First-principles data

Formula  Symmetry  Case  Functional  Remark  Result
Cd2GeSe4  I-42m, No. 121  neutral Ge-on-Cd antisite defect (Ge_Cd), relative to the pure elements, supercell of 35 atoms  HSE  -  formation energy 1.9 eV
Al4Au4Y3Sr  Pm, No. 6  -  r²SCAN  -  DOS near EF (about ±0.4 eV) 0.506 states/eV per atom; alloy formation enthalpy from the Pnma parent compounds SrAuAl and YAuAl 23.96 meV per atom
Ga4SiGeSe2  I-4, No. 82  -  MACE-MPA-0 (machine-learned potential)  -  shear modulus (VRH average) 20.03 GPa; Young's modulus E in the Hill approximation 52.95 GPa; highest zone-center phonon frequency of the computed cell 313.7 1/cm; alloy formation enthalpy from the I-42d parent compounds Ga2GeSe and Ga2SiSe -1.593 meV per atom; VRH Poisson's ratio 0.322; polycrystalline longitudinal elastic wave velocity vl 4.058 km/s
Ga4Co5Mn(101) surface  P4/mmm, No. 123  slab thickness = 11.1 Å  r²SCAN  doubtful  net spin moment 0.7 Bohr magnetons per atom
V2Nb3C2N3  P3m1, No. 156  neutral C vacancy defect (Va_C) (next to 3 Nb and 3 V), relative to the pure elements, supercell of 40 atoms  GGA-PBEsol  -  formation energy 1.4 eV
NbTa3C  C2/m, No. 12  -  GGA-PBEsol  -  DOS near EF (about ±0.2 eV) 0.606 states/eV per atom; shear modulus (VRH average) 89.53 GPa; Young's modulus E in the Hill approximation 236.9 GPa; VRH Poisson's ratio 0.323; polycrystalline longitudinal elastic wave velocity vl 4.938 km/s; polycrystalline transverse sound velocity 2.525 km/s
W2Ta  I4/mmm, No. 139  Mo on the W site (Mo_W), 1-in-18 replacement  GGA-PBEsol  -  ΔE_sub -0.1 eV
PtRhW  I4mm, No. 107  -  mTASK  -  DOS near EF (about ±0.2 eV) 0.657 states/eV per atom; average Fermi velocity 5.646 10⁵ m/s